compound & case & method & remark & ΔE$_B$(Ru 3d5/2) relative to the substrate line [eV] \\
\hline
clean (110)-oriented RuAl surface & surface Ru atom (bonded to 6 Al and 4 Ru, and to 2 Cl of the adsorbate; 0.2 Å above the adsorbate-free surface's top heavy atom) beside reacted SiCl4 (split into Cl2Si (on Ru) and 2 × Cl (on Al and Ru)), adsorbate coverage of 1.00 per nm² & PBEsol ΔSCF on r2SCAN+rVV10 geometries & its lab check passed, but had no case like this; other products may be lower & 0.20 \\